DFT results

At the r²SCAN level, GaAs (F-43m) (under negative hydrostatic pressure) shows a shortest interatomic distance d(Ga–As) at the highest stress for pairs that were neighbours before straining of 2.8 angstrom and a d_max(Ga–As) at peak stress over pairs that are neighbors at zero strain of 2.80 angstrom.